Computed values

SOGGA gives monoclinic Ag₂Cd₂Pt [Cm] an electronic density of states near the Fermi level (within about 0.4 eV) of 0.324 states/eV per atom. HISS gives a neutral Ti antisite on the Ir site in tetragonal IrRh₉Ti₂ [P4/mmm] (calculated in a cell of 48 atoms) an electronic density of states near the Fermi level (within about 0.4 eV) of 0.477 states/eV per atom. MVS predicts that YNiB4 [I4/mmm] has an electronic density of states near the Fermi level (within about 0.4 eV) of 0.252 states/eV per atom. mBEEF gives monoclinic Ag₂BaS₂Se₂V [C2] an electronic density of states near the Fermi level (within about 0.4 eV) of 0.272 states/eV per atom, a spin polarization near the Fermi level of 81.56 % and a max. atomic spin moment ms of 1.358 μ_B. DFT (PBEsol) predicts that a neutral missing Ta atom (site 1 of 3) in trigonal C₂N₄Ta₃W₃ [P3m1] (calculated in a cell of 48 atoms) has an electronic density of states near the Fermi level (within about 0.4 eV) of 0.223 states/eV per atom. r2SCAN meta-GGA predicts that a neutral missing Sn atom in hexagonal CoSn₂Zr₆ [P6̄2m] (calculated in a cell of 27 atoms) has an electronic density of states near the Fermi level (within about 0.4 eV) of 0.982 states/eV per atom. r2SCAN meta-GGA predicts that a Ni-for-Co substitution (site 1 of 3) in rhombohedral Co₆Pd [R3̄m] (16.7% Ni doping) has an electronic density of states near the Fermi level (within about 0.4 eV) of 0.902 states/eV per atom, a spin polarization near the Fermi level of -69.62 %, a total spin magnetic moment of the cell of 10.37 μ_B and a max. atomic spin moment ms of 2.036 μ_B. HSE06 hybrid DFT gives an Y-for-Sc substitution (next to 1 Fe, 6 Sc and 7 Zn) in monoclinic FeSc₆Zn₅ [C2/m] (1/12 substitution) an electronic density of states near the Fermi level (within about 0.4 eV) of 0.470 states/eV per atom. HSE06 hybrid DFT gives a neutral interstitial O atom in orthorhombic In₂Pt₅ [Cccm] (calculated in a cell of 28 atoms) an electronic density of states near the Fermi level (within about 0.4 eV) of 0.369 states/eV per atom. r2SCAN meta-GGA predicts that S substituting for O (5-fold site) in Ti4O5 [I4/m] (1 in 20) has an electronic density of states near the Fermi level (within about 0.4 eV) of 0.454 states/eV per atom. r2SCAN meta-GGA predicts that a neutral missing Cu atom in hexagonal AlCaCu₂ [P6₃/mmc] (calculated in a cell of 32 atoms) has an electronic density of states near the Fermi level (within about 0.4 eV) of 0.443 states/eV per atom. HSE06 hybrid DFT predicts that a Se-for-Te substitution in triclinic AsSn₃Te₂ [P1̄] (1/12 substitution) has an electronic density of states near the Fermi level (within about 0.4 eV) of 0.366 states/eV per atom.